DFT results

Ca3Th2Ge3 (space group P63/mcm) / the learned potential PET-MAD, at its own relaxed structure and not DFT's / mean atomic volume of the MLFF-optimized structure 27.88 Å³ per atom / ML-potential energy of formation for structures optimised with the same potential -0.673 eV per atom / formation energy with respect to competing phases, with relaxations and energies from the same ML interatomic potential 105 meV/atom